First-principles data

a-InGaZnO4 (cooling rate 270 K/ps), O atom (bonded to 1 In, 1 Ga and 1 Zn; 3.21 Å from the defect) at an O vacancy holding one H (charge -1; as H on metal; the missing O was bonded to 1 In, 1 Ga and 2 Zn; nearest metals Ga at 1.9 Å, In at 2.2 Å, Zn at 2.2 Å, Zn at 2.7 Å and Zn at 3.6 Å)
functional: LAK on r2SCAN geometries
remark: such values missed their lab check; a learned potential made the glass; it may ionize in a larger cell; metals trap two of the electrons, and in HSE06 such forms are almost never as stable as charge +1
electric quadrupole coupling constant C_Q of the O-17 nucleus: -3.75 MHz

amorphous In-Ga-Zn oxide (In:Ga:Zn = 5:1:6), O atom (bonded to 2 In and 2 Zn; 3.75 Å from the defect) at an O vacancy (charge 0; the missing O was bonded to 1 In, 1 Ga and 2 Zn; nearest metals Ga at 1.5 Å, In at 2.0 Å, Zn at 2.1 Å, Zn at 2.8 Å and Zn at 2.9 Å)
functional: LAK on r2SCAN geometries
remark: such values missed their lab check; a learned potential made the glass
electric quadrupole coupling constant C_Q of the O-17 nucleus: -2.40 MHz

In-Ga-O in the amorphous phase (In:Ga at. ratio 1:1), O atom (bonded to 1 In and 2 Ga; 3.06 Å from the defect) at interstitial H (charge -1; as H on metal; nearest metals In at 1.8 Å, Ga at 2.7 Å, In at 2.8 Å, Ga at 2.9 Å and Ga at 3.1 Å)
functional: DFT (r2SCAN)
remark: such values missed their lab check; a learned potential made the glass; usually not the lowest form at this charge
electric quadrupole coupling constant C_Q of the O-17 nucleus: 5.15 MHz
quadrupolar asymmetry: 0.68

amorphous InGaZnO_x (In/Ga/Zn molar ratio 2/2/1), O atom (bonded to 2 Ga and 1 Zn at 1.85 to 2.13 Å), defect-free, quenched sample 5
functional: HSE06 on r2SCAN geometries
remark: such values missed their lab check; a learned potential made the glass
electric quadrupole coupling constant C_Q of the O-17 nucleus: 5.54 MHz